Calculated properties

compound & space group & case & functional & electronic density of states near the Fermi level (within about 0.4 eV) [states/eV per atom] \\
\hline
niobium gallium carbide (Nb$_3$GaC) & Cmcm & - & DFT (PBEsol) & 0.444 \\
strontium lanthanum aluminum oxide (SrLa$_2$AlO) & P4/mmm & neutral native lanthanum interstitial (La$_\text{i}$), 30 atoms per supercell & MVS & 0.564 \\